Calculated properties

Within r2SCAN on HSE06 geometries, Nb on the Si site (NbSi) in β-Si3N4 (charge -1, spin 1, about Cs symmetry) is found to have a net spin magnetization summed over all N sites of 0.44 electrons, a net spin magnetization summed over all Nb sites of 1.35 electrons and a net spin magnetization summed over all Si sites of 0.21 electrons. Substitutional Se adjacent to substitutional N (SeSi–NSi) in Si (charge 0, spin 1/2, about C3v symmetry) was studied in r2SCAN on HSE06 geometries (remark: the cell is far too small for this state; sensitive to the k-mesh), where its net spin magnetization summed over all N sites equals 0.02 electrons, its net spin magnetization summed over all Se sites equals 0.02 electrons and its net spin magnetization summed over all Si sites equals 0.96 electrons. Within r2SCAN on HSE06 geometries, P on Si's site next to P on Si's site in Si2N2O in Cmc21 (charge +1, spin 1/2, about C1 symmetry) (remark: this charge is never the stable one) is found to have a net spin magnetization summed over all N sites of 0.29 electrons, a net spin magnetization summed over all O sites of 0.19 electrons, a net spin magnetization summed over all P sites of 0.48 electrons and a net spin magnetization summed over all Si sites of 0.04 electrons.